crystal	symmetry	case	theory	remark	local moment of the impurity atom [μB]	total magnetization change on defect formation [μB]
face-centered cubic elemental silver	-	(Cr_{Ag} + Vac_{Ag}) complex, in the lowest form on its migration path	r²SCAN	-	4.0	4.7
theta-tantalum mononitride	#187	(Co_{Ta} + Vac_{Ta}) complex, in the lowest form on its migration path	RPBE	not checked against measurements	1.7	2.4